Ca$_{2}$PdO$_{2}$Cl$_{2}$ [I4/mmm] | SevenNet-0 (machine-learned potential) | volume: 17.4 Å³ per atom
LaAgZnAs2 [P3m1], +1.8% shear strain between [1-100] and [0001] | DFT-PBEsol | energy relative to the unstrained cell: -0.165 meV/atom | shear stress: -0.106 GPa